Simulation summary

With TM, we obtain for VInSrBaO6 (F-43m) (remark: doubtful) a directionally averaged hole effective mass (harmonic mean) of 1.261 m0.
Calculations on TaKO3 (Pnma) (under 3 GPa pressure) with r²SCAN yield a directionally averaged hole effective mass (harmonic mean) of 2.300 m0.